First-principles data

PH3 on bare NiSi(010), Miller indices referred to the Pnma cell with b as the short axis (molecularly adsorbed at 0.89 per nm²) was studied in rev-vdW-DF2 (remark: the thin slab distorts; the surface is metastable, as it has a lower form; at best metastable, as a reacted form is lower in r2SCAN+rVV10), where its d_min(P_ads-Ni_surf) equals 2.21 angstrom.
Within r2SCAN+rVV10, the PH3/NiAl(110) adsorption system with a bare substrate (molecularly adsorbed at 1.08 per nm²) is found to have a d_min(P_ads-Ni_surf) of 2.15 angstrom and a largest Δd(P-H) on adsorption of -0.005 angstrom.